DFT results

formula & space group & functional & remark & ordering temperature by the fit to orders [K] \\
\hline
VSI & C2/m, No. 12 & r2SCAN+rVV10 fit to orders, Monte Carlo & from a model that lacks a coupling along its rows & 227 \\